First-principles data

Within transition-state theory with Eckart tunneling on PBE0-D3(BJ)//ωB97X-D3(BJ), the gas-phase reaction Ti(NH2)2Br2 + NH3 → Ti(NH2)3Br + HBr (remark: the same calculation in ωB97M-V missed its lab check on rates) is found to have a log₁₀[k∞(100 °C)/(cm³ molec⁻¹ s⁻¹)] of -21.3, a log₁₀[k∞(200 °C)/(cm³ molec⁻¹ s⁻¹)] of -19.1, a log₁₀[k∞(300 °C)/(cm³ molec⁻¹ s⁻¹)] of -17.9 and a log₁₀[k∞(400 °C)/(cm³ molec⁻¹ s⁻¹)] of -17.2.
Within transition-state theory with Eckart tunneling on ωB97M-V//ωB97X-D3(BJ), the gas-phase reaction Sn(CH3)3I + HI → Sn(CH3)2I2 + CH4 (remark: this method missed its lab check on rates) is found to have a log₁₀[k∞(100 °C)/(cm³ molec⁻¹ s⁻¹)] of -25.9, a log₁₀[k∞(200 °C)/(cm³ molec⁻¹ s⁻¹)] of -23.4, a log₁₀[k∞(300 °C)/(cm³ molec⁻¹ s⁻¹)] of -21.7 and a log₁₀[k∞(400 °C)/(cm³ molec⁻¹ s⁻¹)] of -20.5.
Within transition-state theory with Eckart tunneling on PBE0-D3(BJ)//ωB97X-D3(BJ), the gas-phase protolysis Ni(CH2CHCH2)Cp + CH3C(O)OH → Ni(CH3C(O)O)Cp + CH3CHCH2 (remark: the same calculation in ωB97M-V missed its lab check on rates; needs a change of spin, so may be far slower; another path, which needs no crossing of spins, may set the rate) is found to have a log10(k∞/cm³ molecule⁻¹ s⁻¹) at 100 °C on the triplet surface of -17.0, a log10(k∞/cm³ molecule⁻¹ s⁻¹) at 200 °C on the triplet surface of -16.4, a log10(k∞/cm³ molecule⁻¹ s⁻¹) at 300 °C on the triplet surface of -15.9 and a log10(k∞/cm³ molecule⁻¹ s⁻¹) at 400 °C on the triplet surface of -15.6.
the exchange reaction MoOCl3(g) + SiH2Cl2(g) → MoH(O)Cl2(g) + SiHCl3(g) was studied in transition-state theory with Eckart tunneling on r2SCAN-D4//ωB97X-D3(BJ) (remark: not checked against measurements), where its log₁₀[k∞(100 °C)/(cm³ molec⁻¹ s⁻¹)] equals -22.4, its log₁₀[k∞(200 °C)/(cm³ molec⁻¹ s⁻¹)] equals -21.0, its log₁₀[k∞(300 °C)/(cm³ molec⁻¹ s⁻¹)] equals -20.1 and its log₁₀[k∞(400 °C)/(cm³ molec⁻¹ s⁻¹)] equals -19.5.
Within transition-state theory with Eckart tunneling on PBE0-D3(BJ)//ωB97X-D3(BJ), the gas-phase abstraction WOF4 + SiH3 → WOF3 + SiH3F (remark: not checked against measurements; a lower saddle may exist; strong spin-orbit coupling is left out) is found to have a log₁₀[k∞(100 °C)/(cm³ molec⁻¹ s⁻¹)] of -16.2, a log₁₀[k∞(200 °C)/(cm³ molec⁻¹ s⁻¹)] of -15.6, a log₁₀[k∞(300 °C)/(cm³ molec⁻¹ s⁻¹)] of -15.1 and a log₁₀[k∞(400 °C)/(cm³ molec⁻¹ s⁻¹)] of -14.8.
the exchange reaction Si(CH3)3(OCH3)(g) + Al(CH3)3(g) → Si(CH3)4(g) + Al(CH3O)(CH3)2(g) was studied in transition-state theory with Eckart tunneling on ωB97M-V//ωB97X-D3(BJ) (remark: not checked against measurements), where its log₁₀[k∞(100 °C)/(cm³ molec⁻¹ s⁻¹)] equals -23.7, its log₁₀[k∞(200 °C)/(cm³ molec⁻¹ s⁻¹)] equals -22.1, its log₁₀[k∞(300 °C)/(cm³ molec⁻¹ s⁻¹)] equals -21.1 and its log₁₀[k∞(400 °C)/(cm³ molec⁻¹ s⁻¹)] equals -20.3.
the exchange reaction SiH2I2(g) + Ga(CH3)3(g) → SiHI2CH3(g) + GaH(CH3)2(g) was studied in transition-state theory with Eckart tunneling on ωB97M-V//ωB97X-D3(BJ) (remark: not checked against measurements), where its log₁₀[k∞(100 °C)/(cm³ molec⁻¹ s⁻¹)] equals -27.9, its log₁₀[k∞(200 °C)/(cm³ molec⁻¹ s⁻¹)] equals -25.3, its log₁₀[k∞(300 °C)/(cm³ molec⁻¹ s⁻¹)] equals -23.6 and its log₁₀[k∞(400 °C)/(cm³ molec⁻¹ s⁻¹)] equals -22.3.
Within transition-state theory with Eckart tunneling on PW6B95-D3(BJ)//ωB97X-D3(BJ), the gas-phase reaction of SiH2I2 and Si(CH3)3(N(CH3)2) yielding SiH2IN(CH3)2 and SiI(CH3)3 (remark: not checked against measurements) is found to have a log₁₀[k∞(100 °C)/(cm³ molec⁻¹ s⁻¹)] of -29.3, a log₁₀[k∞(200 °C)/(cm³ molec⁻¹ s⁻¹)] of -26.7, a log₁₀[k∞(300 °C)/(cm³ molec⁻¹ s⁻¹)] of -25.0 and a log₁₀[k∞(400 °C)/(cm³ molec⁻¹ s⁻¹)] of -23.8.
Within transition-state theory with Eckart tunneling on r2SCAN-D4//ωB97X-D3(BJ), the gas-phase oxidative addition of CH3OH to Rh(CH2CHCH2)(CO) to form RhH(CH2CHCH2)(CH3O)(CO) (remark: the same calculation in ωB97M-V missed its lab check on rates; may be far slower at low pressure) is found to have a log₁₀[k∞(100 °C)/(cm³ molec⁻¹ s⁻¹)] of -16.0, a log₁₀[k∞(200 °C)/(cm³ molec⁻¹ s⁻¹)] of -15.7, a log₁₀[k∞(300 °C)/(cm³ molec⁻¹ s⁻¹)] of -15.5 and a log₁₀[k∞(400 °C)/(cm³ molec⁻¹ s⁻¹)] of -15.3.
the exchange reaction SnH(CH3)3(g) + SiH4(g) → SnH2(CH3)2(g) + SiH3CH3(g) was studied in transition-state theory with Eckart tunneling on CCSD(T)//ωB97X-D3(BJ) (remark: not checked against measurements; its basis overbinds saddles with such heavy atoms, so the barrier is probably too low), where its log₁₀[k∞(100 °C)/(cm³ molec⁻¹ s⁻¹)] equals -50.3, its log₁₀[k∞(200 °C)/(cm³ molec⁻¹ s⁻¹)] equals -42.4, its log₁₀[k∞(300 °C)/(cm³ molec⁻¹ s⁻¹)] equals -37.2 and its log₁₀[k∞(400 °C)/(cm³ molec⁻¹ s⁻¹)] equals -33.6.
Within transition-state theory with Eckart tunneling on r2SCAN-D4//ωB97X-D3(BJ), the gas-phase protolysis Ni(Me-amd)2 + HCOOH → Ni(Me-amd)(HCOO) + HMe-amd (HMe-amd: N,N'-dimethylacetamidine, Me-amd: N,N'-dimethylacetamidinate) (remark: the same calculation in ωB97M-V missed its lab check on rates; spin-contaminated; overstated, as the saddle lies below the reactants) is found to have a log₁₀[k∞(100 °C)/(cm³ molec⁻¹ s⁻¹)] of -10.6, a log₁₀[k∞(200 °C)/(cm³ molec⁻¹ s⁻¹)] of -11.5, a log₁₀[k∞(300 °C)/(cm³ molec⁻¹ s⁻¹)] of -12.0 and a log₁₀[k∞(400 °C)/(cm³ molec⁻¹ s⁻¹)] of -12.4.
the gas-phase reaction ZrCl4 + PH3 → Zr(PH2)Cl3 + HCl was studied in transition-state theory with Eckart tunneling on PBE0-D3(BJ)//ωB97X-D3(BJ) (remark: the same calculation in ωB97M-V missed its lab check on rates), where its log₁₀[k∞(100 °C)/(cm³ molec⁻¹ s⁻¹)] equals -30.8, its log₁₀[k∞(200 °C)/(cm³ molec⁻¹ s⁻¹)] equals -26.9, its log₁₀[k∞(300 °C)/(cm³ molec⁻¹ s⁻¹)] equals -24.3 and its log₁₀[k∞(400 °C)/(cm³ molec⁻¹ s⁻¹)] equals -22.4.